Calculated properties

Q: What does r2SCAN+SOC give for Nb$_4$B$_2$SnAs(11$\bar{2}$0) (P$\bar{6}$m2) (8.3-Å-thick slab) (remark: doubtful: it includes the strain energy of another functional's geometry)?
A: The E$_{surf}$ is 2.52 J/m2.

Q: What does r2SCAN+SOC give for Sr$_2$Ag(101) (I4/mcm) (7.9-Å-thick slab) (remark: doubtful: it includes the strain energy of another functional's geometry)?
A: The E$_{surf}$ is 0.45 J/m2.